First-principles data

formula & symmetry & functional & remark & result \\
\hline
NaBeN & Cmce & DFT-PBEsol & doubtful & hole eff. mass (directional harmonic avg.) 1.980 m_0 \\
K$_{2}$PbSSe & P2$_{1}$/m & DFT-r2SCAN & - & hole eff. mass (directional harmonic avg.) 0.889 m_0 \\
B$_{6}$As$_{3}$PSb$_{2}$ & P1 & DFT-r2SCAN & - & hole eff. mass (directional harmonic avg.) 0.231 m_0; max. Γ phonon freq. (computed cell) 726.5 cm⁻¹; ΔH$_{mix}$ relative to B$_{3}$As$_{2}$Sb (Imm2) and B$_{3}$P$_{2}$Sb (Imm2) 2.742 meV atom⁻¹ \\
Na$_{2}$AlGaSe$_{4}$ & I-42m & r²SCAN+SOC & doubtful & hole eff. mass (directional harmonic avg.) 0.665 m_0 \\
Sc$_{3}$H$_{2}$FBr$_{3}$I$_{3}$ & Cm & r²SCAN+D3(BJ) & doubtful & hole eff. mass (directional harmonic avg.) 0.861 m_0 \\
MgPbSeS & P1 & rMS-RPBEl & - & hole eff. mass (directional harmonic avg.) 0.771 m_0 \\
Ca$_{2}$In$_{2}$O$_{5}$ & I-42m & DFT-PBEsol & - & hole eff. mass (directional harmonic avg.) 1.713 m_0; modulus of rigidity (Hill average) 34.08 GPa; Young's modulus E in the Hill approximation 92.69 GPa; single-crystal elastic constant C11 121.9 GPa; single-crystal elastic constant C12 88.82 GPa \\
MgHgO$_{2}$ & R-3m & DFT-r2SCAN & - & hole eff. mass (directional harmonic avg.) 1.337 m_0 \\
MgCdZnSeS2 & C2 & optB88-vdW & - & hole eff. mass (directional harmonic avg.) 0.427 m_0 \\
YLu$_{3}$Ni$_{4}$Sb$_{4}$ & P-43m & r²SCAN+rVV10 & - & hole eff. mass (directional harmonic avg.) 0.219 m_0; ΔH$_{mix}$ relative to YNiSb (F-43m) and LuNiSb (F-43m) 2.721 meV atom⁻¹ \\
HHgCl$_{3}$ & P-1 & SCAN+rVV10 & doubtful & hole eff. mass (directional harmonic avg.) 1.667 m_0 \\
BiInSb$_{2}$Se$_{6}$ & R3m & r²SCAN+D4 & - & hole eff. mass (directional harmonic avg.) 0.591 m_0 \\